Computed values

amorphous InGaZnO4 bearing 6.9 OH groups per square nanometer, surface Ga atom (bonded to 4 O; 2.5 Å below the surface's top heavy atom; one of 2 alike) by PBEsol ΔSCF on r2SCAN+rVV10 geometries (remark: its lab check passed, but had no case like this; one small patch, and a learned potential made the glass; the surface is metastable, as it has a lower form) → Ga 2p3/2 chemical shift referenced to the substrate's own Ga 2p3/2 line 0.52 eV
clean β-Ga2O3(010) slab, surface Ga atom (bonded to 3 O, and to O of the adsorbate; 0.1 Å below the adsorbate-free surface's top heavy atom; Ga-O 1.76 to 1.87 Å, Ga-adsorbate O 1.92 Å) beside reacted acetic acid (split into C2H3O2 (on Ga) and H (on O)), at a coverage of 0.73/nm² by HSE06 ΔSCF on r2SCAN+rVV10 geometries (remark: its lab check passed, but had no case like this; the surface is metastable, as it has a lower form; other products may be lower) → Ga 2p3/2 chemical shift referenced to the substrate's own Ga 2p3/2 line -0.13 eV
clean (10-10) surface of GaN, surface Ga atom (bonded to 3 N, and to O of the adsorbate; 0.1 Å above the adsorbate-free surface's top heavy atom) beside reacted MeOH (split into CH3O (on Ga) and H (on N)), at a coverage of 1.01/nm² by PBEsol ΔSCF on r2SCAN+rVV10 geometries (remark: its lab check passed, but had no case like this; other products may be lower) → Ga 2p3/2 chemical shift referenced to the substrate's own Ga 2p3/2 line 0.11 eV